Computed values

compound	theory	energy difference ΔE with respect to the starting configuration [eV]
Si: silicon with 1 As added and 3 Si removed, in charge state −1, structure 76a90c	DFT-r2SCAN	-1.01
SiO2: α-quartz with 1 N added and 2 O removed, in charge state +1, structure 8e3ef9	DFT-r2SCAN	-1.56